{"compound": "a-InGaZnO4 (low density, 5.53 g/cc)", "system": "Zn atom (bonded to 4 O; 2.36 Å from the defect) at interstitial H (charge -1; as a hydroxyl; nearest metals Zn at 2.4 Å, Zn at 2.4 Å, Ga at 2.5 Å, In at 2.9 Å and Ga at 2.9 Å)", "method": "HSE06 on r2SCAN geometries", "remark": "such values missed their lab check; a learned potential made the glass; metals trap two of the electrons, and in HSE06 such forms are almost never as stable as charge +1; includes a lasting rearrangement of the glass", "⁶⁷Zn NQCC (C_Q) [MHz]": 30.2}